compound & case & theory & remark & result \\
\hline
a free-standing (100) film of 6 cation layers cut from monoclinic (P21/c) ZrO2 & with 1 HF taken up on each face per 28 Å² cell & one-shot HSE06 on r2SCAN+rVV10 orbitals and geometries & not checked against measurements; sensitive to the arrangement of H; the k-mesh can miss a band edge & ionization energy averaged over both surfaces 9.00 eV; electron affinity referenced to the mean vacuum level of the two surfaces 3.53 eV; theoretical electronic band gap (counting any surface states) 5.47 eV \\
a free-standing (011) film of 8 cation layers cut from polar orthorhombic (Pca21) HfO2 & polar axis c, at -3% biaxial strain, with 1 × (OH⁻ added on the positive face and H⁺ added on the negative face) per 35 Å² cell & r2SCAN+rVV10 & not checked against measurements; it may have no barrier to the lower form; sensitive to the arrangement of H; only metastable; the k-mesh can miss a band edge & ionization energy at the positive polar face 6.81 eV; IE of the P⁻ face 6.13 eV; electron affinity of the positive polar surface 2.48 eV; electron affinity of the negative polar surface 1.80 eV; theoretical electronic band gap (counting any surface states) 4.33 eV \\
a free-standing (101) film of 8 cation layers cut from polar orthorhombic (Pca21) Hf0.5Zr0.5O2 & polar axis c, Hf and Zr in alternate planes, with 2 × (F⁻ added on the positive face and O replaced by F on the negative face) per 37 Å² cell & one-shot HSE06 on r2SCAN+rVV10 orbitals and geometries & not checked against measurements; it may have no barrier to the lower form; only metastable; the k-mesh can miss a band edge & ionization energy at the positive polar face 6.67 eV; IE of the P⁻ face 7.82 eV; electron affinity of the positive polar surface 1.75 eV; electron affinity of the negative polar surface 2.89 eV; theoretical electronic band gap (counting any surface states) 4.92 eV \\